Calculated properties

a-InGaZnO (In:Ga:Zn = 5:1:6), In atom (bonded to 6 O at 2.13 to 2.24 Å), quenched structure 6, no defects by r²SCAN with semicore states (remark: such values missed their lab check, which had only other elements; a learned potential made the glass) => ¹¹⁵In quadrupolar coupling constant C_Q 142 MHz
transition state of the gas-phase silylation Ir(acac)(cod) + SiHCl3 → Ir(SiCl3)(cod) + Hacac, singlet path, step 1 of 2; Hacac: acetylacetone (enol), acac: acetylacetonate, cod: 1,5-cyclooctadiene by ωB97X-D3(BJ) => scissile Ir–O bond distance 2.05 Å, Mayer bond order of the reaction's scissile Ir–O bond 0.83, scissile H–Si bond distance 1.49 Å, Mayer bond order of the reaction's scissile H–Si bond 0.80, d(Ir–Si) for the bond formed by the reaction 2.95 Å, Mayer bond order of the Ir–Si bond formed in the reaction 0.18
freestanding (010)-oriented HfO2 thin film 6 cation layers thick, cut from the ferroelectric orthorhombic Pca2_1 phase, polar c axis, 1 O replaced with F (2 F per O) on each face of a 26 Å² surface cell by r²SCAN+rVV10 (remark: not checked against measurements; the bare film is only metastable) => energy of the exchange reaction between the bare film and HF, evolving H2O, per O replaced by 2 F (negative if exothermic) -2.786 eV, ionisation energy change ΔIE from the bare film (bulk band-edge reference, two-face average) 1.24 eV
regular Al–O bond near the Al2SiO5/GaN(0001) interface, 1.4 Å into the amorphous Al2SiO5 from interface 1, the Ga face, (0001), of GaN against Al2SiO5, total charge 0, reaction: Al-O + H2 → Al-H + H-O by RPBE + transition-state theory with a kT/h prefactor (remark: one path at one site in one model; the bonds that change differ from those named; not checked against measurements) => lg(kf/s⁻¹), ZPE-corrected, at 125 °C -17.7, lg(kf/s⁻¹), ZPE-corrected, at 400 °C -5.0, log10 kr (s⁻¹, ZPE-corrected, T = 125 °C) 8.5, log10 kr (s⁻¹, ZPE-corrected, T = 400 °C) 10.6
nickel interstitial in amorphous LaAlO3, q = -1, midgap Fermi level, mean over the most stable site in each supercell by DFT (r2SCAN) (remark: not checked against measurements; a learned potential made the glass; charge or spin leaves the guest in some cells) => E_sol vs. bulk Ni 3.48 eV, E_sol vs. isolated Ni atom -1.11 eV
gas-phase metathesis RhCl3 + Al(N(CH3)2)3 → Rh(N(CH3)2)Cl2 + Al(N(CH3)2)2Cl by ωB97M-V//ωB97X-D3(BJ) (remark: not checked against measurements; a ground state's spin is unsure) => ΔrH(298 K) -126.2 kJ/mol, Gibbs free energy of the products relative to the reactants at 100 °C and 1 bar -140.4 kJ/mol, Gibbs free energy of the products relative to the reactants at 200 °C and 1 bar -143.9 kJ/mol, Gibbs free energy of the products relative to the reactants at 300 °C and 1 bar -147.4 kJ/mol, Gibbs free energy of the products relative to the reactants at 400 °C and 1 bar -150.9 kJ/mol
formation of [Sn(C3H4N2)2(H2O)3]²⁺ from [Sn(C3H4N2)(H2O)3]²⁺ and C3H4N2 in water, ligand, in any protonation state: pyrazole by PBE0-D3(BJ)/SMD//B3LYP-D4 with 12 explicit outer waters (remark: the same calculation in ωB97M-V/SMD missed its lab check; the method's mean absolute error on like measurements is 3.3 log units; a structure keeps a stray imaginary mode) => log10 of the association constant at 25 °C -1.1
Ti diffusion along the Σ5 twist grain boundary on the (001) plane of fcc Rh by DFT (PBEsol) (remark: the same calculation in r2SCAN missed its lab check; may depend on the cell's width) => ΔE of the Ti interstitial or interstitialcy vs. the most stable Ti configuration there 1.80 eV
reaction Cu(P(CH3)3)(Cp)* → Cu(P(CH3)3)* + (Cp)* on Al/Cu-terminated θ-CuAl2(101) by harmonic transition-state theory on rev-vdW-DF2 (remark: this method missed its lab check on barriers; a bond is so stretched that an adsorbate may be little more than its pieces; the saddle has no imaginary mode on a rigid slab) => log10 of the forward rate coefficient in s⁻¹ at 200 °C 11.7, log10 of the forward rate coefficient in s⁻¹ at 300 °C 11.8, log10 of the forward rate coefficient in s⁻¹ at 400 °C 11.9
anatase TiO2 (I41/amd), substitutional Co on the Ti site, charge 0, spin 1/2, about C2v symmetry, nucleus: Co with 6 O at 1.77 to 1.92 Å, part of the defect and with the most spin by PBEsol on HSE06 geometries (remark: a lower, rearranged state exists) => N↑ − N↓ in the atom's Voronoi cell 0.716 electrons
amorphous InGaZnO4, reaction In-O + HBr → In-Br + H-O of one molecule with one In-O bond, at one 2.09 Å bond picked for a low transition state, with the attacked In bonded to 5 O, and the leaving O to 1 Zn and 2 In at angles of 93° and 132° to the bond, before the molecule comes by r²SCAN+rVV10 (remark: a learned potential made the glass) => Bader charge on the attacked In atom 1.92 e, Bader charge on the leaving O atom -1.24 e
reaction Ir(MeCp)(chd)* → Ir(cyclo[C(CH2)CHCHCHCH])(chd)* + H* on Ir(211) precovered with 7.7 CO per nm², 1.82 nm² cell, chd: 1,3-cyclohexadiene by harmonic transition-state theory on RPBE//rev-vdW-DF2 (remark: any barrier to entering the layer is left out; may be too fast, as any rise to the separated fragments isn't counted) => log10 of the reactive sticking probability at 300 °C, assuming no blocking by the layer -44.8
wurtzite GaN (P63mc), pair made of substitutional Sc on the Ga site and interstitial N, charge +2, spin 1/2, about Cs symmetry, nucleus: Ga with 3 N at 1.87 Å, 2.56 Å from the atom with the most spin by r²SCAN on HSE06 geometries => CQ(⁶⁹Ga) 105 MHz, N↑ − N↓ in the atom's Voronoi cell 0.000 electrons
a-As2Se3, reaction As-As + H2 → As-H + H-As of one molecule with one As-As bond, at one 2.54 Å bond picked for a low product, with the attacked As bonded to 2 Se and 1 As, and the leaving As to 2 Se and 1 As at angles of 84° and 114° to the bond by r²SCAN+rVV10 (remark: this method missed its lab check on reaction energies; a learned potential made the glass) => ΔG of reaction at 25 °C, 1 bar per gas 0.58 eV, ΔG of reaction at 400 °C, 1 bar per gas 1.03 eV, ΔG of reaction at 900 °C, 1 bar per gas 1.62 eV
amorphous In-Zn oxide (In:Zn = 1:3), In atom (bonded to 5 O; 3.15 Å from the defect) at an O vacancy holding two H (charge +2; as one H on metal and a hydroxyl; the missing O was bonded to 4 Zn; nearest metals Zn at 1.9 Å, Zn at 1.9 Å, Zn at 2.1 Å, Zn at 3.2 Å and Zn at 3.4 Å) by HSE06 on r²SCAN geometries (remark: such values missed their lab check, which had only other elements; a learned potential made the glass) => ¹¹⁵In quadrupolar coupling constant C_Q -242 MHz
TiSi2(131) surface step SiBrCl3(ad) → SiBrCl2(ad) + Cl(ad) (Strukturbericht C54, Si/Ti-terminated, cell edges a < b < c) by RPBE//rev-vdW-DF2 => ETS − E(gas-phase reactant) 0.16 eV